## In4As3N (space group Pm-3m, #221)
DFT (PBEsol) results
mass density: 7.116 g/cc
average nearest-neighbor distance: 2.731 Å
lattice parameter a: 5.461 Å
mean N–neighbor distance (6 nearest neighbors): 2.731 Å
mean As–neighbor distance (6 nearest neighbors): 2.731 Å

## B3InP2As2 (space group P1, #1)
DFT (PBEsol) results
mass density: 4.845 g/cc
average nearest-neighbor distance: 2.073 Å
mean In–neighbor distance (4 nearest neighbors): 2.490 Å

## K2ReI4Cl2 (space group I4/mmm)
DFT (PBE) results
mass density: 4.131 g/cc
average nearest-neighbor distance: 2.868 Å
lattice parameter a: 8.116 Å
unit-cell parameter c: 10.29 Å
mean nearest-neighbor distance d_NN(I): 2.759 Å
mean nearest-neighbor distance d_NN(Cl): 2.354 Å

## SbI3F8 (space group P-1, #2)
PBE+D3(BJ) results
mass density: 4.046 g/cc
average nearest-neighbor distance: 2.014 Å
lattice parameter a: 5.913 Å
b lattice parameter: 6.373 Å
unit-cell parameter c: 7.264 Å
mean nearest-neighbor distance d_NN(F): 1.930 Å